Ga-Zn-O in the amorphous phase (Ga:Zn at. ratio 1:2), O atom (of a hydroxyl; neighbours Zn at 1.87 Å (which has 4 O), Zn at 1.93 Å (4 O); H at 0.972 Å; 0.97 Å from the defect) at interstitial H (charge +1; as a hydroxyl; nearest metals Zn at 2.4 Å, Zn at 2.5 Å, Ga at 2.6 Å, Zn at 2.7 Å and Ga at 3.4 Å)
functional: HSE06 ΔSCF on r2SCAN geometries
remark: a learned potential made the glass; includes a lasting rearrangement of the glass; without the cell's charged background, about 0.2 eV higher per unit of positive charge
XPS chemical shift ΔE_b of the O 1s level relative to its mean in the defect-free film: 0.84 eV

In-Zn-O in the amorphous phase (In:Zn at. ratio 1:5), random atom, defect-free
functional: HSE06 ΔSCF on r2SCAN geometries
remark: not checked against measurements; a learned potential made the glass
mean O 1s binding-energy shift of the 20 sites coordinated by 1 In and 3 Zn, referenced to the mean for O in the defect-free film: -0.01 eV
mean O 1s core-level binding-energy shift over the 16 sites bonded to 4 Zn (relative to the O mean in the defect-free film): -0.01 eV
Zn 2p core-level shift (CLS) averaged over 12 sites and referenced to the mean Zn binding energy in the defect-free film: -0.01 eV
E_b(Zn 2p, lowest of 12 sites) − E_b(Zn 2p, defect-free film mean): -0.22 eV
shift in Zn 2p core-electron binding energy (ΔCEBE) from the Zn average of the film without defects, maximum of 12 sites: 0.27 eV
dispersion (1 s.d.) of zinc 2p core-level shifts among 12 sites: 0.17 eV

MgO (Fm-3m), B on Mg's site next to a vacancy of O, charge +3, atom: O with 1 B at 1.41 Å and 4 Mg at 2.18 to 2.26 Å, 1.4 Å from the defect
functional: PBEsol ΔSCF on r2SCAN geometries
remark: such values missed their lab check
O 1s core-level shift relative to the perfect crystal: 2.99 eV

hydroxylated monoclinic ZrO2(-111), with 4.5 bridging OH per nm², O atom (bonded to C, and to Zr of the surface) of intact adsorbed butanal, coverage 0.75 per nm²
functional: PBEsol ΔSCF on r2SCAN+rVV10 geometries
remark: not checked against measurements; a bond of the surface opens
core-level O 1s binding-energy shift (relative to O bonded to C in gaseous butanal): -2.79 eV

ordered Hf0.5Zr0.5O2 (Pc), (Va(O) + Y(Hf)) complex, polar orthorhombic phase, Hf and Zr in alternate (001) planes, charge -1, on the O site with 2 Hf at 2.12 to 2.24 Å and 2 Zr at 2.15 to 2.26 Å, atom: O with 1 Zr at 2.05 Å, 1 Hf at 2.07 Å and 1 Y at 2.17 Å, 2.2 Å from the defect
functional: r2SCAN ΔSCF
remark: such values missed their lab check
oxygen 1s core-electron binding energy minus its value at the same site in the defect-free lattice: -0.44 eV
O 1s core-level binding energy shift relative to the average over O sites in the perfect crystal: -0.66 eV
O 1s initial-state CLS vs. the equivalent site in defect-free bulk: -0.46 eV
core-hole screening component of the oxygen 1s XPS chemical shift vs. the same crystallographic site in the defect-free crystal: 0.02 eV

a-Al2O3/a-InGaZnO4 stack, O atom (bonded to 3 Al at 1.79 to 1.82 Å; 4.4 Å from the defect's centre; 0.8 Å into the amorphous Al2O3 from the interface) at an O vacancy (charge 0; 5.1 Å into the amorphous Al2O3 from the interface) in a stack
functional: r2SCAN ΔSCF on HSE06 geometries
remark: atoms' shifts narrowly missed their lab check; one small model of the interface
O 1s CLS vs. mean BE inside defect-free a-Al2O3: 0.09 eV

zircon (ZrSiO4), (H(i) + Va(O)) complex, charge -3, atom: O with 1 Si at 1.58 Å and 1 Zr at 2.00 Å, 4.3 Å from the defect
functional: r2SCAN ΔSCF
remark: such values missed their lab check
O 1s core-level shift relative to the perfect crystal: -1.45 eV
initial-state term of ΔE_B(O 1s) (defective minus perfect crystal): -1.49 eV
final-state contribution to the O 1s core-level shift relative to the perfect crystal: 0.04 eV

amorphous In-Ga oxide (In:Ga = 1:5), O atom (neighbours Ga at 1.96 Å (which has 4 O), Ga at 1.97 Å (4 O), In at 2.18 Å (5 O), In at 2.38 Å (6 O); 2.25 Å from the defect) at an O vacancy (charge +2; the missing O was bonded to 1 In and 2 Ga; nearest metals Ga at 2.1 Å, In at 2.3 Å, Ga at 3.1 Å, Ga at 3.5 Å and In at 3.6 Å)
functional: r2SCAN ΔSCF
remark: not checked against measurements; a learned potential made the glass; without the cell's charged background, about 0.2 eV higher per unit of positive charge
XPS chemical shift ΔE_b of the O 1s level relative to its mean in the defect-free film: 1.10 eV